First-principles data

5-layer stack of BN in Ab Ca Ac Ba Ab stacking, anion positions in capital letters, lowest atomic plane first
functional: HSE06 on r2SCAN+rVV10 geometries
remark: not checked against measurements
conduction band minimum relative to the vacuum above (at M): -1.141 eV
share of the conduction band minimum on layer 1 from the bottom: 12 %
share of the conduction band minimum on layer 2 from the bottom: 36 %
share of the conduction band minimum on layer 3 from the bottom: 33 %
share of the conduction band minimum on layer 4 from the bottom: 16 %
share of the conduction band minimum on layer 5 from the bottom: 3 %